## CdSnZn2Te4 (I-4), In substituting for Cd, 1 in 4
PBE0 results
remark: doubtful
total spin moment m_s of the cell: 1 μ_B

## ZrSe₂I₂, As_Se (site 1 of 2) in a sheet, site fraction 1/12
DFT-r2SCAN results
total spin moment m_s of the cell: 1 μ_B
maximum atom-resolved spin moment: 0.192 μ_B

## LiCa2ReO6 (C2/m), neutral O vacancy (2-fold site), 40-atom cell
MVS results
total spin moment m_s of the cell: 0.000 μ_B
maximum atom-resolved spin moment: 0.686 μ_B

## Fe₂P₂O₇ (C2/m), Ag_Fe, site fraction 1/6
DFT-PBEsol results
total spin moment m_s of the cell: 21 μ_B
maximum atom-resolved spin moment: 3.749 μ_B

## PtFeHf₂Sb₂ (I-42d), neutral Pt_Sb, 24 atoms per supercell
TASK results
total spin moment m_s of the cell: 3.024 μ_B
maximum atom-resolved spin moment: 2.259 μ_B

## BeSe (P4/nmm), neutral Be vacancy, 64-atom cell
M06-SX results
remark: doubtful
total spin moment m_s of the cell: 2 μ_B

## ZrHfS₂Se₂ (P3m1), I_Se (site 4 of 4), site fraction 1/16
vdW-DF2 results
remark: doubtful
total spin moment m_s of the cell: 0.284 μ_B
maximum atom-resolved spin moment: 0.058 μ_B

## TiZrBa₂O₆ (P4mm), Fe_Ti, site fraction 1/4
MVS results
total spin moment m_s of the cell: 4 μ_B
maximum atom-resolved spin moment: 3.422 μ_B